Calculated properties

- GeSb2Te4 (R-3m), (10-11) surface, 3.7 Å film: PW91 work function Φ 4.84 eV